First-principles data

## tetragonal C₂HgN₂ in I4̄2d, no. 122
optPBE-vdW results
computed smallest direct gap: 5.007 eV

## cubic Ca-Nb-Os-Ga compound CaNbOsGa in F4̄3m, no. 216
DFT-PBEsol results
computed smallest direct gap: 0.760 eV

## rhombohedral WNa₃O₃F₃ in R3, no. 146, uniaxial strain ∥ [0001]: +2.4%
SOGGA11 results
computed smallest direct gap: 5.193 eV

## triclinic SnGaKSeS₃ in P1, no. 1
DFT (r2SCAN) results
computed smallest direct gap: 2.389 eV